Simulation summary

Crystal, Symmetry, System, Functional, Remark, Result
polar orthorhombic (Pca21) Hf0.5Zr0.5O2 with Ta on 6.25% of the cation sites and N on 3.12% of the anion sites, -, "stress-free, one quasi-random Hf15Zr15Ta2O62N2 cell, uniform polarization reversal with the polar and spacer layers swapping roles", r2SCAN, the same calculation in r2SCAN+rVV10 missed its lab check; another path to the same state is lower; real films switch at far lower fields, "intrinsic coercive field from the maximum slope of the switching path, forward 12.2 MV/cm; Ec,int from the path's maximum slope, backward direction 11.1 MV/cm"
amorphous InGaZnO_x (In/Ga/Zn molar ratio 2/2/1), -, "O atom (bonded to 3 Ga at 1.87 to 1.95 Å), melt-quench model no. 7, without defects", r2SCAN, such values missed their lab check; a learned potential made the glass, ¹⁷O C_Q 6.46 MHz; ηQ 0.37
Si, "Fd-3m, #227", "Si-site Fe impurity at the 30-degree Shockley partial dislocation, Burgers vector 1/6⟨112⟩, line along ⟨110⟩, glide plane (111), core structure: glide set, with its core atoms paired along the line, one defect per 15.4 Å of line", r2SCAN, -, "dNN(Fe), bulk, q = -1 2.37 Å; net charge on the iron atom from Löwdin population analysis, for the bulk defect with total charge -1 0.96 e; Hirshfeld magnetic moment of Fe in the bulk in charge state -1 3.45 μ_B"
HF2⁻-induced splitting of SiF3-OSi(OH)2F (SiO2 model cluster) at its Si–O bond under aqueous conditions, -, "microsolvated by 3 extra waters, 1 mol/L etchant, associative route", r²SCAN-D4/SMD//B3LYP-D4, "this method missed its lab check; in ωB97M-V/SMD it lies below a neighboring minimum, so is no barrier from that side", "TS3 free energy referenced to the free reactants (H transfer, 25 °C) -59.9 kJ/mol"